First-principles data

Ti4PdB6 in P-6m2, no. 187 | r²SCAN | shear modulus: 127 GPa | Young's modulus: 320 GPa
PtSe in R-3m, no. 166 | rev-vdW-DF2 | density: 11.46 g/cm³ | energy above competing phases: 46 meV/atom | states at Fermi level: 0.56 per eV per atom
SrBiTiNbO6 in F-43m, no. 216 | r²SCAN | width of the clear window above the lowest plasmon: 1.56 eV | width of the hyperbolic range of photon energy: 0.00 eV | chroma C*: 81 | lightness L*: 76 | redness a*: 0.00 | yellowness b*: 81
zinc-blende MgO | HSE | formation energy: -2.67 eV per atom; vs observed: MgO (periclase, Fm-3m): formation enthalpy = -601.49 kJ/mol (298 K, calorimetry)
ZnNi2SeO6 in R-3, no. 148 | r²SCAN+U | shear modulus: 60 GPa
Zr5Mo(30-1) surface in C2/m, no. 12 | r²SCAN | work function: 3.34 eV
T2-MgAl2C2(01-11) surface in P-3m1, no. 164 | r²SCAN | surface energy: 1.60 J/m²
Zr4N3 in I4/mmm, no. 139 | linear response in r²SCAN | electron-phonon coupling λ: 0.75
In5SnIrSi2O8S in I4, no. 79 | r²SCANh | magnetic moment: 0.00 μB per atom
MgZr(BO3)2 in R-3, no. 148 | r²SCAN | mean linear thermal expansion at 300 K in the full quasi-harmonic approximation by r2SCAN: 6.6 10⁻⁶/K | share of the positive part of the expansion at 300 K that modes with a negative Grüneisen parameter cancel, by r2SCAN: 3 % | ratio of the lattice thermal conductivity to the linear expansion at 300 K in r2SCAN: 1.43 MW/m
Gd3NiSb3 in Imm2, no. 44 | r²SCAN | shear modulus: 43 GPa | Young's modulus: 107 GPa
Pd5Zn2 in I4/mmm, (105) surface | LDA | work function: 5.15 eV
Zn2Ga4O7F in R3m | r²SCAN | contrast of the reflectance between polarisations at 633 nm: 3 points | mean ε2 of the transitions between bands from 800 to 2500 nm: 0.6 | mean absorption of a small sphere in water from 700 to 1350 nm: 42.7 μm² per μm³ | mean absorption of a small sphere in water from 400 to 700 nm: 2.4 μm² per μm³
Cu2ZnS3 in Cc, no. 9 | r²SCAN | magnetic moment: 0.00 μB per atom
Ti3O2N2 in Cmmm, no. 65 | r²SCAN | density: 4.67 g/cm³ | energy above competing phases: 101 meV/atom | cohesive energy: 6.62 eV/atom | states at Fermi level: 0.44 per eV per atom
AgCuIn2S4 in Pc, no. 7 | r²SCAN | volume: 22.9 Å³ per atom